DFT results

DFT (r2SCAN) run on near-interface V_O–F defect in the o-HfO₂(100)/a-SiO₂ stack, in orthorhombic HfO₂, 0.7 Å from interface 1 (remark: one site in one model; not checked against measurements) finished: binding energy (positive if bound) relative to interstitial F 4.6 Å into the orthorhombic HfO2 (Fermi level at the CBM of orthorhombic HfO2) = 1.15 eV